Computed values

At the HSE06 level, an O vacancy with 2 neighboring O replaced by 2 N, near the a-Al2O3/a-InGaZnO4 interface (in the amorphous Al2O3, 0.4 Å away from interface 2) (remark: one site in one model; the defect moves or rebonds away from this site) shows a net spin moment (charge state +2) of 0.00 μB. According to HSE06, a vacant Si site near the interface between a SiO2 overlayer and Si0.75Ge0.25(001) constrained to the in-plane lattice of Si (4.8 Å deep in Si0.75Ge0.25 from interface 2, site coordinated by 1 Ge and 3 Si) (remark: one site in one model) has a net spin moment (charge state -1) of 1 μB, a shortest distance across the vacancy, Si-Ge (charge state -1) of 2.65 Å and a largest Hirshfeld spin of one atom, on Si (charge state -1) of 0.36 μB. According to HSE06, the F adatom defect in free-standing monolayer h-BN (remark: such sites, shapes and spins missed their lab check) has a net spin moment (charge +1) of 2 μB, a distance from the F atom to its nearest neighbour, B (charge +1) of 1.40 Å, a Bader charge of the F atom (charge +1) of -0.84 e, a net spin moment (charge 0) of 1 μB, a distance from the F atom to its nearest neighbour, B (charge 0) of 1.43 Å and a Bader charge of the F atom (charge 0) of -0.83 e. According to HSE06, O-vacancy defect near the interface between Al2O3 and Ge(001) (3.4 Å from the lower Ge(001) interface (interface 2) into the amorphous Al2O3, bonded to 3 Al atoms) (remark: one site in one model) has a net spin moment (charge state +2) of 0.00 μB and a shortest distance across the vacancy, Al-Al (charge state +2) of 4.25 Å. According to r2SCAN, an extra Li atom in hydrogenated amorphous silicon carbide (SiC:H) with 42% H (charge +1, mean over cells' lowest sites) (remark: the glass is a bond-switching model) has a net spin moment of 0 μB. At the HSE06 level, vacancy–substitutional complex V_Te–Ta_Mo in a freestanding 2H-MoTe2 sheet (remark: may be a broken-symmetry spin state; such sites, shapes and spins missed their lab check) shows a net spin moment (charge -2) of 1 μB. At the HSE06 level, H-decorated O vacancy near the interface of amorphous HfO2 on amorphous InGaZn4O7 (in the amorphous HfO2, 0.2 Å away from interface 1) (remark: one site in one model; the passivant doesn't stay bonded at the defect) shows a net spin moment (charge state +3) of 0.00 μB, a length of the H atom's shortest bond, to O (charge state +3) of 0.993 Å and an intrinsic atomic orbital (IAO) charge of the H atom (charge state +3) of 0.35 e. At the HSE06 level, interstitial H near the interface of Si3N4 with GaN of either polarity (Si3N4 side of interface 2 between N-polar GaN(000-1) and amorphous Si3N4, depth 1.8 Å, coordinated by 1 N in the +1 charge state and 1 Si in the -1 state) (remark: one site in one model) shows a net spin moment (charge state +1) of 0.00 μB, a length of the H atom's shortest bond, to N (charge state +1) of 1.012 Å and an intrinsic atomic orbital (IAO) charge of the H atom (charge state +1) of 0.31 e. At the HSE06 level, a Si vacancy near the interface of pseudomorphic Si0.75Ge0.25 on Si(001) (7.5 Å from interface 1 into the Si, bonded to 4 Si atoms) (remark: one site in one model) shows a net spin moment (charge state -1) of 1 μB, a shortest distance across the vacancy, Si-Si (charge state -1) of 2.75 Å and a largest Hirshfeld spin of one atom, on Si (charge state -1) of 0.25 μB. According to HSE06, substitutional silicon (Si_In) with additional hydrogen near the a-HfO2/a-In3GaZn2O8 heterointerface (in the amorphous In3GaZn2O8, 3.3 Å away from interface 1) (remark: one site in one model) has a net spin moment (charge state +2) of 0.00 μB. According to HSE06, a Si dangling bond (backed by three Si, a model of the Pb1 centre) with added F near the interface of Si4O5N2 on Si(001) (d_int = 1.1 Å (in Si, from interface #2)) (remark: one site in one model) has a net spin moment (charge state 0) of 0.00 μB, a length of the F atom's shortest bond, to Si (charge state 0) of 1.605 Å and an intrinsic atomic orbital (IAO) charge of the F atom (charge state 0) of -0.53 e. According to HSE06, a Si vacancy near the interface of pseudomorphic Si0.5Ge0.5 on Si(001) (0.7 Å deep in Si0.5Ge0.5 from interface 1, site coordinated by 2 Ge and 2 Si) (remark: one site in one model) has a net spin moment (charge state -1) of 1 μB, a shortest distance across the vacancy, Si-Si (charge state -1) of 2.74 Å and a largest Hirshfeld spin of one atom, on Ge (charge state -1) of 0.21 μB.